orthorhombic Nb₄AsP₃ (Pmm2, No. 25), neutral missing Nb atom (site 6 of 6), 32-atom cell, chemical potentials of the pure elements
functional: AM05
remark: doubtful: it includes the strain energy of another functional's geometry
defect formation energy: 4.8 eV